First-principles data

According to DFT-PBEsol, a neutral Ga-on-Lu antisite in AuCu3-type Ga$_3$Lu (Lu-rich limit, 32-atom supercell) has a ΔE$_f$ of 3.7 eV. According to PET-OMat-S (machine-learned potential), a neutral Ag-on-Bi antisite in silver bismuth sulfide (space group R$\bar{3}$m) (28-atom supercell, referenced to the pure elements) has a ΔE$_f$ of 1.2 eV. According to DFT-r2SCAN, a neutral Pt vacancy (site 1 of 2) in NiPt$_2$Co (space group P2/m) (32-atom supercell, referenced to the pure elements) (remark: doubtful: it includes the strain energy of another functional's geometry) has a ΔE$_f$ of 1.8 eV. At the DFT-PBEsol level, a neutral Ru vacancy in Al$_2$CoRu (space group P4/mmm) (32-atom supercell, referenced to the pure elements) shows a ΔE$_f$ of 1.7 eV. At the MACE-MPA-0 (machine-learned potential) level, a neutral Te vacancy in PtTe (space group R$\bar{3}$m) (Pt-rich limit, 28-atom supercell) (remark: doubtful: it includes the strain energy of another functional's geometry) shows a ΔE$_f$ of 1.3 eV. According to rSCAN, a neutral B vacancy (site 4 of 9) in B12P6As3BiSb2 (space group Pm) (24-atom cell, from the pure elements) (remark: doubtful: it includes the strain energy of another functional's geometry) has a ΔE$_f$ of 1.4 eV. At the DFT (LDA) level, a neutral Li vacancy in α-LiAlO2 (space group R-3m) (64-atom cell, from the pure elements) (remark: doubtful: it includes the strain energy of another functional's geometry) shows a ΔE$_f$ of 5.4 eV. According to rev-vdW-DF2, a neutral Se-on-Bi antisite (site 1 of 2) in GeBi2Se2Te2 (space group R3m) (28-atom cell, from the pure elements) has a ΔE$_f$ of 1.3 eV.